Calculations on tungsten diarsenide (#12) with DFT-PBEsol yield an enthalpy of formation of -0.12 eV atom⁻¹. With DFT (LDA), we obtain for neutral gallium on the indium site (Ga<sub>In</sub>) in InGaAs<sub>2</sub> (#156) (36-site supercell, all Δμ = 0 relative to the elemental phases) (remark: doubtful: it includes the strain energy of another functional's geometry) an energy of formation of -0.21 eV. Calculations on a palladium-for-nickel substitution (Pd<sub>Ni</sub>) (6-fold site) in AuBe5-type ZrNi<sub>5</sub> (dopant: Pd, 20%) with DFT-PBE yield a total spin magnetic moment of the cell of 0.583 μB and a max. atomic spin moment m<sub>s</sub> of 0.317 μB. With DFT-r2SCAN, we obtain for an aluminum-for-germanium substitution (Al<sub>Ge</sub>) in SnGeS<sub>4</sub> (#88) (1 out of 10) (remark: doubtful) a total spin magnetic moment of the cell of 0.489 μB and a max. atomic spin moment m<sub>s</sub> of 0.022 μB. With DFT-PBEsol, we obtain for Cu3Au-type VIr<sub>3</sub> an enthalpy of formation of -0.49 eV atom⁻¹. With HSE06@PBE, we obtain for YIn<sub>2</sub>AlO<sub>6</sub> (#146) a calculated bandgap energy of 3.90 eV. Calculations on an ultrathin sheet of SnGeSe<sub>2</sub> (#11) (2 layers thick) with HSE06@PBE yield a CBM depth below vacuum of 3.85 eV. Calculations on Sn<sub>2</sub>SiGeO<sub>8</sub> (#71) with HSE06@PBE yield a calculated bandgap energy of 3.31 eV.